Within HSEsol, sulvanite Cu3NbS4 (space group P-43m) is found to have a computed band gap of 2.6 eV.